Calculated properties

| crystal | symmetry | case | method | shortest interatomic distance d(Ga–As) at the highest stress for pairs that were neighbours before straining [Å] | maximum Ga–As bond length at peak stress (bonds as defined in the unstrained crystal) [Å] | shortest interatomic distance d(Ga–Si) at the highest stress for pairs that were neighbours before straining [Å] | maximum Ga–Si bond length at peak stress (bonds as defined in the unstrained crystal) [Å] |
|---|---|---|---|---|---|---|---|
| GaAs | F$\bar{4}$3m, #216 | ordered alloy with Si substituting for 1 of 8 As atoms, Ga$_{8}$As$_{7}$Si (F$\bar{4}$3m), uncharged cell, pure shear stress on (111) along [11$\bar{2}$], other stresses zero | DFT (r2SCAN) | 2.42 | 2.57 | 2.38 | 2.48 |